Crystal, Symmetry, Method, Result
AgCrHfS4, P2/m, DFT-r2SCAN, electron density-of-states effective mass 1.6 m_e; effective density of states in the conduction band at room temperature 5e+19 per cm³; energy offset of the next same-spin conduction band 0.00 eV; hole effective mass 0.74 m_e; hole density-of-states effective mass 0.94 m_e; valence band effective density of states Nv at room temperature 2.3e+19 per cm³
Li2MgZrO4, I-4m2, DFT-r2SCAN, electron density-of-states effective mass 1.3 m_e; effective density of states in the conduction band at room temperature 3.6e+19 per cm³; energy separation between the two lowest conduction bands 1.00 eV; hole effective mass 1.6 m_e; hole density-of-states effective mass 4.3 m_e; valence band effective density of states Nv at room temperature 2.2e+20 per cm³
Mg3Mo2O8(SeO3), P-1, DFT-r2SCAN, electron density-of-states effective mass 9.8 m_e; effective density of states in the conduction band at room temperature 7.7e+20 per cm³; energy separation between the two lowest conduction bands 0.05 eV; hole effective mass 21 m_e; hole density-of-states effective mass 13 m_e; valence band effective density of states Nv at room temperature 1.2e+21 per cm³
CsCmPo2, R-3m, r2SCAN+rVV10, electron density-of-states effective mass 0.97 m_e; effective density of states in the conduction band at room temperature 2.4e+19 per cm³; energy offset of the next same-spin conduction band 0.23 eV; hole effective mass 0.57 m_e; hole density-of-states effective mass 0.89 m_e; valence band effective density of states Nv at room temperature 2.1e+19 per cm³
Au2Cl3, Fdd2, r2SCAN+rVV10, electron density-of-states effective mass 5.5 m_e; effective density of states in the conduction band at room temperature 3.2e+20 per cm³; energy offset of the next same-spin conduction band 0.05 eV; hole effective mass 3.7 m_e; hole density-of-states effective mass 4.3 m_e; valence band effective density of states Nv at room temperature 2.2e+20 per cm³
C14H9N3O3, P21, r2SCAN+rVV10, electron density-of-states effective mass 7.4 m_e; effective density of states in the conduction band at room temperature 5e+20 per cm³; energy separation between the two lowest conduction bands 0.00 eV; hole effective mass 19 m_e; hole density-of-states effective mass 14 m_e; valence band effective density of states Nv at room temperature 1.4e+21 per cm³
LaPtF7, P21/c, DFT-r2SCAN, electron density-of-states effective mass 16 m_e; effective density of states in the conduction band at room temperature 1.6e+21 per cm³; energy separation between the two lowest conduction bands 0.00 eV; hole effective mass 9.0 m_e; hole density-of-states effective mass 16 m_e; valence band effective density of states Nv at room temperature 1.6e+21 per cm³
Na3Ca2ReO6, C2/m, DFT-r2SCAN, electron density-of-states effective mass 15 m_e; effective density of states in the conduction band at room temperature 1.4e+21 per cm³; energy offset of the next same-spin conduction band 0.65 eV; hole effective mass 43 m_e; hole density-of-states effective mass 25 m_e; valence band effective density of states Nv at room temperature 3.1e+21 per cm³